{"compound": "CsSnCl3", "space_group": "Pm-3m", "system": "on the lattice of CsGeCl3", "method": "GGA-PBEsol", "polycrystalline shear modulus in the Voigt-Reuss-Hill approximation [GPa]": 15.19, "isotropic Young's modulus in the Voigt–Reuss–Hill (VRH) scheme [GPa]": 41.48, "elastic constant C11 [GPa]": 116.4, "elastic constant C12 [GPa]": 19.06, "elastic constant C44 [GPa]": 5.05, "polycrystalline Poisson's ratio ν (Hill average)": 0.366}
{"compound": "NbMoTiVO8", "space_group": "Cm", "method": "MACE-MPA-0 (machine-learned potential)", "polycrystalline shear modulus in the Voigt-Reuss-Hill approximation [GPa]": 40.88, "isotropic Young's modulus in the Voigt–Reuss–Hill (VRH) scheme [GPa]": 112.0}
{"compound": "AuInSn", "space_group": "Cm", "method": "MACE-MPA-0 (machine-learned potential)", "polycrystalline shear modulus in the Voigt-Reuss-Hill approximation [GPa]": 16.50, "isotropic Young's modulus in the Voigt–Reuss–Hill (VRH) scheme [GPa]": 45.38, "polycrystalline Poisson's ratio ν (Hill average)": 0.375, "longitudinal sound velocity vl (polycrystalline) [km s⁻¹]": 2.975, "vt (polycrystal) [km s⁻¹]": 1.330, "elastic Debye temperature θD [K]": 151.7}
{"compound": "Mg2GeHfO6", "space_group": "R3", "method": "SevenNet-0+D3(BJ) (machine-learned potential)", "polycrystalline shear modulus in the Voigt-Reuss-Hill approximation [GPa]": 76.47, "isotropic Young's modulus in the Voigt–Reuss–Hill (VRH) scheme [GPa]": 196.6, "elastic constant C11 [GPa]": 291.5, "elastic constant C12 [GPa]": 131.3, "elastic constant C13 [GPa]": 85.44, "elastic constant C33 [GPa]": 216.9}
{"compound": "diamond cubic elemental silicon", "space_group": "Fd-3m", "expt.": "shear modulus 66.7 GPa (298 K, Voigt-Reuss-Hill average), Young's modulus 162 GPa, C11 165.78 GPa (single crystal, 298 K), C12 63 GPa (single crystal), C44 80 GPa (cubic, single crystal, 298 K, adiabatic)", "method": "DFT-LDA", "polycrystalline shear modulus in the Voigt-Reuss-Hill approximation [GPa]": 63.21, "isotropic Young's modulus in the Voigt–Reuss–Hill (VRH) scheme [GPa]": 155.7, "elastic constant C11 [GPa]": 160.8, "elastic constant C12 [GPa]": 64.32, "elastic constant C44 [GPa]": 75.75}
{"compound": "KLaHf2O6", "space_group": "Fm-3m", "method": "MACE-MPA-0 (machine-learned potential)", "polycrystalline shear modulus in the Voigt-Reuss-Hill approximation [GPa]": 92.25, "isotropic Young's modulus in the Voigt–Reuss–Hill (VRH) scheme [GPa]": 233.5, "elastic constant C11 [GPa]": 332.1, "elastic constant C12 [GPa]": 83.05, "elastic constant C44 [GPa]": 75.35, "polycrystalline Poisson's ratio ν (Hill average)": 0.266}
{"compound": "In2AlSb3", "space_group": "I-4m2", "method": "GGA-PBE", "polycrystalline shear modulus in the Voigt-Reuss-Hill approximation [GPa]": 22.29, "isotropic Young's modulus in the Voigt–Reuss–Hill (VRH) scheme [GPa]": 56.57, "elastic constant C11 [GPa]": 74.52, "elastic constant C12 [GPa]": 18.06, "elastic constant C13 [GPa]": 30.27, "elastic constant C33 [GPa]": 60.65}
{"compound": "MgZnCl4", "space_group": "P2/m", "method": "MACE-MPA-0+D3(BJ) (machine-learned potential)", "polycrystalline shear modulus in the Voigt-Reuss-Hill approximation [GPa]": 11.60, "isotropic Young's modulus in the Voigt–Reuss–Hill (VRH) scheme [GPa]": 29.11, "polycrystalline Poisson's ratio ν (Hill average)": 0.255}
{"compound": "Cu2ZnSnO4", "space_group": "P-3m1", "method": "MACE-MPA-0 (machine-learned potential)", "polycrystalline shear modulus in the Voigt-Reuss-Hill approximation [GPa]": 30.50, "isotropic Young's modulus in the Voigt–Reuss–Hill (VRH) scheme [GPa]": 83.98, "elastic constant C11 [GPa]": 141.7, "elastic constant C12 [GPa]": 73.73, "elastic constant C13 [GPa]": 91.05, "elastic constant C33 [GPa]": 294.0}
{"compound": "Zn3CdSnSiO8", "space_group": "R3m", "method": "GGA-PBEsol", "polycrystalline shear modulus in the Voigt-Reuss-Hill approximation [GPa]": 29.04, "isotropic Young's modulus in the Voigt–Reuss–Hill (VRH) scheme [GPa]": 82.31, "elastic constant C11 [GPa]": 216.4, "elastic constant C12 [GPa]": 151.3, "elastic constant C13 [GPa]": 134.1}
{"compound": "WO3", "space_group": "Pm-3m", "method": "PET-MAD-S 1.6 (machine-learned potential)", "polycrystalline shear modulus in the Voigt-Reuss-Hill approximation [GPa]": 118.2, "isotropic Young's modulus in the Voigt–Reuss–Hill (VRH) scheme [GPa]": 301.0, "total energy with respect to the P6/mmm structure [meV atom⁻¹]": 2.75, "polycrystalline Poisson's ratio ν (Hill average)": 0.273, "longitudinal sound velocity vl (polycrystalline) [km s⁻¹]": 7.329, "vt (polycrystal) [km s⁻¹]": 4.098}
{"compound": "B11 ZrAg", "method": "PET-MAD-S 1.6 (machine-learned potential)", "polycrystalline shear modulus in the Voigt-Reuss-Hill approximation [GPa]": 42.42, "isotropic Young's modulus in the Voigt–Reuss–Hill (VRH) scheme [GPa]": 111.6, "elastic constant C11 [GPa]": 131.6, "elastic constant C12 [GPa]": 96.54, "elastic constant C13 [GPa]": 76.91, "elastic constant C33 [GPa]": 140.0}
{"compound": "Au (gold)", "space_group": "Fm-3m", "expt.": "shear modulus 28 GPa (fcc, polycrystal), Young's modulus 78 GPa (293 K), C11 186 GPa (fcc, single crystal, 298 K), C12 157 GPa (fcc), C44 42 GPa (fcc)", "method": "SevenNet-0 (machine-learned potential)", "polycrystalline shear modulus in the Voigt-Reuss-Hill approximation [GPa]": 7.97, "isotropic Young's modulus in the Voigt–Reuss–Hill (VRH) scheme [GPa]": 23.44, "elastic constant C11 [GPa]": 143.6, "elastic constant C12 [GPa]": 130.3, "elastic constant C44 [GPa]": 9.00}
{"compound": "HfSiC2", "space_group": "P6_3mc", "method": "PET-OMat-S (machine-learned potential)", "polycrystalline shear modulus in the Voigt-Reuss-Hill approximation [GPa]": 56.61, "isotropic Young's modulus in the Voigt–Reuss–Hill (VRH) scheme [GPa]": 151.9, "elastic constant C11 [GPa]": 265.2, "elastic constant C12 [GPa]": 104.6, "elastic constant C13 [GPa]": 90.17, "elastic constant C33 [GPa]": 344.8}
{"compound": "HgZnSiTe4", "space_group": "I-4", "method": "PET-OMAD-S (machine-learned potential)", "polycrystalline shear modulus in the Voigt-Reuss-Hill approximation [GPa]": 13.39, "isotropic Young's modulus in the Voigt–Reuss–Hill (VRH) scheme [GPa]": 34.58, "elastic constant C11 [GPa]": 41.56, "elastic constant C12 [GPa]": 13.99, "elastic constant C13 [GPa]": 25.08, "elastic constant C33 [GPa]": 38.85}
{"compound": "AlInGa2O6", "space_group": "P-3m1", "method": "SevenNet-0+D3(BJ) (machine-learned potential)", "polycrystalline shear modulus in the Voigt-Reuss-Hill approximation [GPa]": 65.96, "isotropic Young's modulus in the Voigt–Reuss–Hill (VRH) scheme [GPa]": 176.9, "elastic constant C11 [GPa]": 265.6, "elastic constant C12 [GPa]": 178.1, "elastic constant C13 [GPa]": 123.3, "elastic constant C33 [GPa]": 291.0}